Simulation summary

* FeMnLaSi2 (I-4m2), (100) facet, d_slab = 7.9 Å: HSEsol (remark: doubtful: it includes the strain energy of another functional's geometry) γ_surf 1.9 J/m²
* AgCoZr4 (P4/mmm), (110) facet, d_slab = 9.0 Å: vdW-DF-C09 (remark: doubtful: it includes the strain energy of another functional's geometry) γ_surf 2.1 J/m²
* Zn2LaSrSi2 (P-3m1), (11-20) facet, d_slab = 10.5 Å: HISS (remark: doubtful: it includes the strain energy of another functional's geometry) γ_surf 1.3 J/m²
* AlScGe (P4/nmm), (100) facet, d_slab = 11.6 Å: HISS (remark: doubtful: it includes the strain energy of another functional's geometry) γ_surf 1.2 J/m²